{"compound": "KInCl3", "space_group": "R3", "method": "r2SCAN meta-GGA", "relative permittivity εr (electronic contribution, averaged over directions)": 3.119, "n∞ (orientational average)": 1.766}
{"compound": "TiPdIn intermetallic", "space_group": "Cmcm", "method": "DFT (PBEsol)", "longitudinal wave speed cL in a polycrystal [km s⁻¹]": 4.558, "transverse elastic wave velocity in the polycrystal [km s⁻¹]": 2.095, "Debye characteristic temperature from elastic data [K]": 274.0}
{"compound": "ordered Sn0.25Ge0.5Si0.25O2", "space_group": "P-4", "method": "r2SCAN meta-GGA", "remark": "without LO-TO splitting", "ω_max(Γ) [cm^-1]": 1020}
{"compound": "potassium sodium arsenide (K2NaAs)", "space_group": "F-43m", "method": "DFT (PBEsol)", "computed energy gap [eV]": 0.61}
{"compound": "L12 CrNi3", "space_group": "Pm-3m", "system": "under uniaxial strain of -2% in the [001] direction", "method": "r2SCAN meta-GGA", "volume per atom [Å3/atom]": 10.9}
{"compound": "ordered Mg0.8Cd0.2S", "space_group": "R3m", "method": "r2SCAN meta-GGA", "electron effective mass m* [m₀]": 0.28}
{"compound": "ordered W0.25Mo0.75Ru", "space_group": "P-6m2", "method": "MACE-MPA-0 (machine-learned potential)", "lowest zone-centre optic mode frequency (negative when imaginary) [cm^-1]": 42.70}
{"compound": "niobium nitride (Nb3N)", "space_group": "P-6m2", "method": "HSE06 hybrid DFT", "lowest zone-centre optic mode frequency (negative when imaginary) [cm^-1]": -80.91}